Simulation summary

1. Fe4Pt5Pd (P4/mmm): PBEsol+DMFT largest long-lived d-shell local moment in the paramagnetic state 2.698 μB, maximum equal-time d-shell moment 2.894 μB
2. CrAg3Se4 (P-43m): PBEsol+DMFT largest long-lived d-shell local moment in the paramagnetic state 1.630 μB, maximum equal-time d-shell moment 2.450 μB
3. MnGaGe (P4/nmm), Zr_Mn center, doped with 25% zirconium: PBEsol+DMFT largest long-lived d-shell local moment in the paramagnetic state 3.056 μB, maximum equal-time d-shell moment 3.330 μB
4. NbW3S4Te4 (Pm), Se_S center (site 2 of 4), 1/8 substitution: PBEsol+DMFT largest long-lived d-shell local moment in the paramagnetic state 0.143 μB, maximum equal-time d-shell moment 1.697 μB
5. Ti3C (Immm): PBEsol+DMFT largest long-lived d-shell local moment in the paramagnetic state 0.138 μB, maximum equal-time d-shell moment 1.606 μB, quasiparticle mass renormalization 1.173
6. Fe5CoNi4 (P4/m): PBEsol+DMFT largest long-lived d-shell local moment in the paramagnetic state 2.220 μB, maximum equal-time d-shell moment 2.577 μB
7. MgMnZn6(010) slab (Amm2), 8.3 Å thick layer: PBEsol+DMFT largest long-lived d-shell local moment in the paramagnetic state 2.105 μB, maximum equal-time d-shell moment 2.657 μB
8. Ti6Bi2N(0001) slab (P-3m1), 4.8 Å thick layer: PBEsol+DMFT largest long-lived d-shell local moment in the paramagnetic state 0.360 μB, maximum equal-time d-shell moment 1.692 μB, quasiparticle mass renormalization 1.373
9. CaNi8 (I4/mmm): PBEsol+DMFT largest long-lived d-shell local moment in the paramagnetic state 0.314 μB, maximum equal-time d-shell moment 1.015 μB
10. CuAl2-type iron digermanide: PBEsol+DMFT largest long-lived d-shell local moment in the paramagnetic state 0.917 μB, maximum equal-time d-shell moment 1.892 μB
11. CoRh2SeS3 (R-3m): PBEsol+DMFT largest long-lived d-shell local moment in the paramagnetic state 0.530 μB, maximum equal-time d-shell moment 1.572 μB, quasiparticle mass renormalization 1.422
12. ScHfCoZn (P4mm): PBEsol+DMFT largest long-lived d-shell local moment in the paramagnetic state 0.346 μB, maximum equal-time d-shell moment 1.449 μB
13. Mg2Ni3As (P6_3/mmc), In_Mg center, 1/12 substitution: PBEsol+DMFT largest long-lived d-shell local moment in the paramagnetic state 0.083 μB, maximum equal-time d-shell moment 0.960 μB
14. TaCo2Te3 (P2_1/m), sheet, thickness of 2 layers: PBEsol+DMFT largest long-lived d-shell local moment in the paramagnetic state 1.029 μB, maximum equal-time d-shell moment 1.646 μB, quasiparticle mass renormalization 2.113
15. CsCl-type RhIn (Pm-3m), Ni_Rh center, doped with 25% nickel: PBEsol+DMFT largest long-lived d-shell local moment in the paramagnetic state 0.104 μB, maximum equal-time d-shell moment 1.136 μB
16. Ti4Fe2As3, (010) film, about 11 Å thick ({10-10} on the underlying hexagonal axes), with Nb for the outermost Ti: PBEsol+DMFT largest long-lived d-shell local moment in the paramagnetic state 2.063 μB, maximum equal-time d-shell moment 2.434 μB
17. TaW6 (I4/mmm), Mn substituting for W (site 3 of 3), 1 in 30: PBEsol+DMFT largest long-lived d-shell local moment in the paramagnetic state 1.590 μB, maximum equal-time d-shell moment 2.446 μB
18. MnCo2Al3 (P4/mmm): PBEsol+DMFT largest long-lived d-shell local moment in the paramagnetic state 1.976 μB, maximum equal-time d-shell moment 2.578 μB
19. Ta2Nb3VN6 (P-6m2), Sn substituting for Nb (site 2 of 2), 1 in 12: PBEsol+DMFT largest long-lived d-shell local moment in the paramagnetic state 0.264 μB, maximum equal-time d-shell moment 1.752 μB
20. PdNiSb (F-43m): PBEsol+DMFT largest long-lived d-shell local moment in the paramagnetic state 0.074 μB, maximum equal-time d-shell moment 0.967 μB, quasiparticle mass renormalization 1.267
21. NiPtTe10 (C2/m): PBEsol+DMFT largest long-lived d-shell local moment in the paramagnetic state 0.110 μB, maximum equal-time d-shell moment 1.020 μB, quasiparticle mass renormalization 1.066
22. MoI3 (molybdenum triiodide) (Pmmn), Mo_i⁰ center, simulation box of 32 atoms: PBEsol+DMFT largest long-lived d-shell local moment in the paramagnetic state 2.577 μB, maximum equal-time d-shell moment 2.884 μB
23. antiperovskite Cr3GaN (Pm-3m), P_N center, 1/8 substitution: PBEsol+DMFT largest long-lived d-shell local moment in the paramagnetic state 0.909 μB, maximum equal-time d-shell moment 2.240 μB
24. Mn3Si (trimanganese silicide) (Pmmn): PBEsol+DMFT largest long-lived d-shell local moment in the paramagnetic state 1.087 μB, maximum equal-time d-shell moment 2.231 μB, quasiparticle mass renormalization 2.186
25. VSe2 (vanadium diselenide) (C2/m): PBEsol+DMFT largest long-lived d-shell local moment in the paramagnetic state 0.570 μB, maximum equal-time d-shell moment 1.931 μB, quasiparticle mass renormalization 1.435
26. WC-type ruthenium monoboride, Zn_Ru center, doped with 25% zinc: PBEsol+DMFT largest long-lived d-shell local moment in the paramagnetic state 0.031 μB, maximum equal-time d-shell moment 1.502 μB
27. FeRhCu2 (I-4m2): PBEsol+DMFT largest long-lived d-shell local moment in the paramagnetic state 2.601 μB, maximum equal-time d-shell moment 2.801 μB
28. Bi2CuO4 (copper bismuth oxide) (I4/mmm), Al_Cu center, 1/5 substitution: PBEsol+DMFT largest long-lived d-shell local moment in the paramagnetic state 0.112 μB, maximum equal-time d-shell moment 0.640 μB
29. Mn3Co(110) slab (P4/mmm), 5.9 Å thick layer: PBEsol+DMFT largest long-lived d-shell local moment in the paramagnetic state 3.435 μB, maximum equal-time d-shell moment 3.616 μB
30. BaCrS2 (P4/nmm), Y substituting for Ba, 1 in 8: PBEsol+DMFT largest long-lived d-shell local moment in the paramagnetic state 4.491 μB, maximum equal-time d-shell moment 4.551 μB
31. Mn2AgSnSe4 (I-42m), Pb_Sn center, 1/4 substitution: PBEsol+DMFT largest long-lived d-shell local moment in the paramagnetic state 4.315 μB, maximum equal-time d-shell moment 4.373 μB
32. Sr2CoPtN (P4/mmm): PBEsol+DMFT largest long-lived d-shell local moment in the paramagnetic state 1.611 μB, maximum equal-time d-shell moment 1.960 μB